First-principles data

- YAg2Si2 (I4/mmm), neutral N interstitial, 25-atom cell: r²SCAN largest displacement of a host atom 0.189 angstrom